DFT results

## Ti2WMoTe8 (P-6m2)
r2SCAN results
density of electronic states g(E) within roughly 0.4 eV on either side of the Fermi level: 0.315 states/eV per atom

## Y4AuAl3 (P4/mmm), neutral Y_i center, supercell size: 32 atoms, reference: pure elements
r2SCAN results
remark: doubtful
formation energy E_f: 2.52 eV

## IrNi5 (P-62m), neutral Ni_Ir center, Ir-rich limit, 36-atom supercell
PBEsol results
formation energy E_f: 0.03 eV

## germanium nitride, (0001)-oriented film, t ≈ 8 Å, outermost N atoms replaced with P
HSE06 results
calculated min. direct gap: 2.171 eV

## alpha-vanadium(V) oxide (Pmmn), Au_V center, 1 of 8 replaced
PBEsol results
total magnetization of the cell: 2 μ_B
largest atomic spin magnetic moment: 0.930 μ_B

## Ru2PtAg (R3m), (11-20) surface, 8.1 Å film
BEEF-vdW results
remark: doubtful: it includes the strain energy of another functional's geometry
γ_surf: 1.98 J/m2

## selenium dioxide (Pmc21), P_Se center (site 2 of 2), 1 of 8 replaced
GW (G0W0@r²SCAN) results
calculated largest spacing between adjacent energy levels near the Fermi level: 3.892 eV
calculated occupied-unoccupied gap: 3.892 eV

## SrAu2P(1 0 0) surface (I-4m2), thickness t = 6.5 Å
BEEF-vdW results
work function φ: 3.94 eV

## Sr2Pb(0 0 1) surface (Pnma), thickness t = 10.1 Å
HISS+SOC results
remark: doubtful: the k-points may have missed a band edge, or a crossing of bands
ionisation energy: 2.69 eV

## Si7CGe6 (R3), B substituting for Si (site 2 of 3), 1 in 14
rVV10 results
remark: doubtful: it includes the strain energy of another functional's geometry
substitution energy: 1.17 eV

## UNI, atomically thin sheet
PBEsol results
remark: doubtful
density of electronic states g(E) within roughly 0.4 eV on either side of the Fermi level: 1.464 states/eV per atom
electron spin polarization in an energy window around EF: 94.24 %

## La2AgF8 (C2/m), Ba_La center, 1 of 6 replaced
MS1 results
remark: doubtful: it includes the strain energy of another functional's geometry
substitution energy: 4.25 eV